HSEsol run on InSbSeTe₂, 2D sheet, -0.5% in-plane biaxial strain finished: calculated band gap = 1.07 eV
r²SCAN run on ScBN2 in P3m1 (remark: doubtful) finished: conduction-band effective mass = 0.92 mₑ